- Y₂Nb₃Ge₄ [P2₁/c]: r2SCAN meta-GGA mean atomic volume 19 Å^3/atom
- Cs₂MoS₄ [Pnma]: r²SCAN+rVV10 density ρ 3.55 g/cm3, decomposition energy ΔEd (compound minus competing phases) -72 meV/atom, cohesive energy of the solid 4.03 eV atom⁻¹